Calculated properties

Crystal & Space group & System & Theory & Surface energy [J/m²] \\
\hline
Sn$_{2}$GeSeTe$_{2}$ & P3m1 & (11-20)-oriented surface, d$_{slab}$ = 8.7 Å & PBE & 0.19 \\
W3Mo & R-3m & (0001) surface, 3.7 Å film & EAM (force field) & 2.88 \\